Simulation summary

crystal; space group; case; method; remark; result
5-layer stack of MoS2 in AbA CaC AbA BaB AbA stacking; -; bottom-up stacking notation, uppercase anions; HSE06 on r2SCAN+rVV10 geometries; not checked against measurements; "valence-band maximum (VBM) at Γ vs. vacuum above the slab -5.775 eV; fraction of the VBM state localized on layer 1 from the bottom 5 %; fraction of the VBM state localized on layer 2 from the bottom 24 %; fraction of the VBM state localized on layer 3 from the bottom 39 %; fraction of the VBM state localized on layer 4 from the bottom 26 %; fraction of the VBM state localized on layer 5 from the bottom 6 %"
reaction of adsorbed cyclo[CCHCHCHCHCH] with adsorbed O to adsorbed cyclo[CCCHCHCHCH] and OH on Ru(101̄5); -; -; harmonic transition-state theory on r2SCAN+rVV10//rev-vdW-DF2; the same calculation in rev-vdW-DF2 missed its lab check on barriers; "log10 k_fwd (s⁻¹ per site, unit coverages) at 200 °C -5.9; log10 k_fwd (s⁻¹ per site, unit coverages) at 300 °C -2.6; log10 k_fwd (s⁻¹ per site, unit coverages) at 400 °C -0.2; log10(k_rev/s⁻¹) at 300 °C, per site at unit coverages 2.1"
(2×1)-reconstructed Si(100) surface with each dimer atom capped by one Cl; -; "O atom (in H2O, which has no bond to the surface; bonded to 2 H; donating an H bond to Cl) of reacted H2O2 (split into H2O (with no bond to the surface) and O (on Si)), areal coverage of 0.85 per square nanometer"; r2SCAN on r2SCAN+rVV10 geometries; other products may be lower; "Bader charge on O in the ground state -1.25 e; final-state Bader charge of O, including the core-hole charge -0.78 e; Bader electrons gained by the adsorbate upon core-hole creation (overestimates the charge transfer) 0.14"
Pt adatom on free-standing 1L 1H-MoS₂ with a V_Mo + 3V_S defect complex of adjacent sites, cut from the upper face; -; adatom site after deposition from below; r2SCAN+rVV10; this method missed its lab check; height above the mid-plane of the sheet -1.36 angstrom
aqueous equilibrium [AsO2(OH)2]⁻ + C3H4O4 ⇌ [As(C3H2O4)(OH)4]⁻; -; ligand, in any protonation state: malonate; r2SCAN-D4/SMD//B3LYP-D4 with 12 explicit outer waters; not checked against measurements, and ωB97M-V/SMD's mean absolute error on binding constants is 1.8 log units; logarithmic equilibrium constant log K at 25 °C -6.2
gaseous RhF3⁻; -; doublet, anion of: rhodium trifluoride; ωB97X-D3(BJ); a ground state's spin is unsure; "charge on the Rh atom from Hirshfeld population analysis (HPA) 0.30 e; lowest Hirshfeld partial charge on any F atom -0.44 e; most positive Hirshfeld charge on a single F atom -0.42 e; integrated spin density on the Rh atom (Hirshfeld partitioning) 0.89; lowest Hirshfeld spin population on a single F atom -0.01; highest fluorine atomic spin population (Hirshfeld) 0.06"
isolated neutral Be–Hf diatomic system; -; lowest electronic state found, relative to the separated-atom limit; scalar-relativistic PBE0; "not checked against measurements; lacks spin-orbit coupling, which matters here"; "V(r = 1.3 Å) 9.788 eV; V(r = 1.4 Å) 6.691 eV; V(r = 1.5 Å) 4.663 eV; V(r = 1.6 Å) 3.271 eV; V(r = 1.8 Å) 1.364 eV; V(r = 2 Å) 0.006 eV"
Si2ON2; Cmc21; interstitial P; hybrid DFT (HSE06); "a lower state may be missing; the host's gap may be too narrow; this method missed its lab check"; "trap level E_t − E_v (+3/+2) 0.72 eV; trap depth E_c − E_t (+3/+2) 5.87 eV; trap level E_t − E_v (+2/+1) 1.60 eV; trap depth E_c − E_t (+2/+1) 4.99 eV; trap level E_t − E_v (+1/0) 2.73 eV; donor ionization energy (+1/0) 3.87 eV"
bare NiAl(110) surface; -; "C atom (bonded to 3 H and C; one of 4 alike) of intact adsorbed SiH3(NiPr2), areal coverage of 1.08 per square nanometer"; PBEsol ΔSCF on r2SCAN+rVV10 geometries; "its lab check passed, but had no case like this; partly dissociated, with a bond stretched by over 18%; the hole is probably overscreened in this small cell"; BE(C 1s) relative to the Fermi edge with single-line experimental calibration 284.59 eV
wurtzite Al0.67Sc0.33N with B on 12.5% of the cation sites; -; stress-free, one quasi-random Al26Sc16B6N48 cell, single domain; r2SCAN+rVV10; not checked against measurements; "piezoelectric coefficient e33 2.37 C m⁻²; piezoelectric coefficient e31 -0.75 C m⁻²; piezoelectric coefficient e15 -0.24 C m⁻²; piezoelectric modulus e31,f of a laterally clamped film -2.37 C m⁻²"
LiCu2P2; I4/mmm; r2SCAN structure; DFT (PBEsol); -; "ρλ along the a axis at constant λ 17.5 ×10⁻¹⁶ Ω m²; resistivity–mean free path product for transport along c, constant-λ approximation 16.7 ×10⁻¹⁶ Ω m²; ρ_0λ from the directionally averaged conductivity in the constant-mean-free-path approximation 17.2 ×10⁻¹⁶ Ω m²"
gaseous Ru(dmp)2; -; dmp: 3-dimethylaminopropyl; ωB97M(2)//PBE0-D3(BJ); -; ΔE_ST (E_T − E_S) 65.8 kJ/mol
decomposition of SiBrCH₃* into CH₃* + SiBr* on the Si-terminated (021) facet of TiSi₂ in the C49 structure (cell axes a < c < b); -; -; RPBE//rev-vdW-DF2; -; activation energy from the adsorbed reactant 1.38 eV
clean Si(001)-2×1 at an in-plane strain of −3.0%; -; "reaction As (second layer) + Si (top layer) → As (top layer) + Si (second layer) (direct exchange between the top two layers; the two bonded atoms swap places directly, with no adatom or vacancy to help), cell cross-section 2.22 nm² parallel to the surface"; r2SCAN+rVV10; "not checked against measurements; a bare dimer is flat rather than buckled in some state"; "activation energy 0.99 eV; reverse activation energy 2.03 eV; E_a,overall (largest energy increase from any state to a later one) 0.99 eV"
(Li, Ti) co-doped layered hexagonal AlN with 4.17% Li and 8.33% Ti on the cation sites, layers held flat; -; unstressed, disorder represented by a single Al₄₂Ti₄Li₂N₄₈ quasirandom cell; r2SCAN+rVV10; not checked against measurements; "a 3.314 angstrom; unit-cell dimension along the c axis 4.141 angstrom"
gas-phase ligand exchange Pt(MeCp)(CH3)3 + AlH(CH3)2 → PtH(MeCp)(CH3)2 + Al(CH3)3; -; -; transition-state theory with Eckart tunneling on ωB97M-V//ωB97X-D3(BJ); not checked against measurements; "log10 of the high-pressure-limit rate constant (cm³ molecule⁻¹ s⁻¹) at 100 °C -21.9; log10 of the high-pressure-limit rate constant (cm³ molecule⁻¹ s⁻¹) at 200 °C -20.7; log10 of the high-pressure-limit rate constant (cm³ molecule⁻¹ s⁻¹) at 300 °C -19.9; log10 of the high-pressure-limit rate constant (cm³ molecule⁻¹ s⁻¹) at 400 °C -19.3"
aqueous-phase Si–N bond cleavage by H2O, aided by ethylenediamine, in the SiN_x model cluster Si(OH)₃-N(SiH₃)₂; -; plus 3 explicit H2O, etchant conc. 1 M, proceeding associatively; ωB97M-V/C-PCM//B3LYP-D4; "this method missed its lab check; the change with temperature is unreliable; ωB97M-V's Si-N barriers are far below those from measured etch rates"; log10 of the Eyring rate constant per bond (s⁻¹) at 80 °C and 1 M etchant 2.1
Si-terminated TaSi₂(101̄2) slab with Br substituted at one Si site 0.4 Å below the surface; -; Br shifts off the site during geometry optimization; RPBE on rescaled rev-vdW-DF2 geometries; the same calculation in rev-vdW-DF2 missed its lab check on pure metals; "reaction energy for substituting Br for Si, consuming HBr(g) and yielding ½ H₂(g) and Si(s) -0.72 eV; segregation energy ΔE_seg referenced to a like site 4.2 Å beneath the surface (negative values favour this site) -4.76 eV"
the aqueous oxidation of the Si-P bond of SiH2(OH)-PH2 (a cluster model of phosphorus-doped silicon) by peracetic acid; -; 3 further explicit waters, etchant at 1 mol/L, multistep oxidation; LC-ωPBE-D3(BJ)/SMD//B3LYP-D4; "this method missed its lab check; in ωB97M-V/SMD it lies below a neighboring minimum, so is no barrier from that side"; Gibbs energy of the fifth transition state relative to the separated reactants (Si-P breaks and 2 H transfers, 25 °C) -317.5 kJ/mol
polar orthorhombic (Pca21) HfO2 with Al on 6.25% of the cation sites and compensating vacancies on 1.56% of the O sites; -; (001) film at 0% biaxial strain, one quasi-random Hf30Al2O63 cell, uniform polarization reversal with the polar and spacer layers swapping roles; r2SCAN+rVV10; not checked against measurements; "polarization reversal barrier 48.8 meV per formula unit; relative energy of the reversed state (initial state = 0, dopants not redistributed) 22.4 meV per formula unit; P_sp (half the switching charge along c) 43.4 μC cm⁻²"
Ia-3 phase of In₂O₃ with tantalum incorporated at 3.12% of its indium sites (9.5×10²⁰ dopants per cm³); -; periodic supercell, dopant charge state q = 0, site next to 6 O, undoped r2SCAN cell parameters, site point group 2, SOC not included; HSE06 on r2SCAN geometries; "this method missed its lab check; another form is close in energy, and other methods may prefer it"; "Fermi energy E_F above the valence-band maximum (VBM) 4.167 eV; absorption-edge blueshift 1.606 eV; optical m* for n-type carriers 0.460 m_0; unscreened plasma energy ħω_p 2.39 eV"
one Al atom incorporated in the a-SiC:H network with 42% H; -; cell average, taking the minimum-energy configuration from each cell; HSE06 on r2SCAN geometries; "not checked against measurements; the glass is a bond-switching model; a charge between them is left out, as it didn't stay on the guest; inside a band"; trap level E_t − E_v (+3/+1) -0.05 eV
gas-phase dissociative ionization e⁻ + WF5(NHMe) → WF5 + NHMe⁺ (rearranged) + 2 e⁻; -; -; ωB97M-V//ωB97X-D3(BJ); not checked against measurements; thermodynamic threshold (T = 0 K) 9.07 eV
C₉₆H₅₄ model of a-C:H at 36 at% H; -; one CH4 molecule, guest in the most stable position of one cell, its centre 2.63 Å from the nearest atom of the empty glass, nearest guest–host pair H–H at 2.10 Å; r2SCAN+rVV10; "not checked against measurements; the glass is a bond-switching model"; "dissolution energy (referenced to the free gas, negative if favorable) -0.31 eV; ZPE term in the dissolution energy 0.05 eV"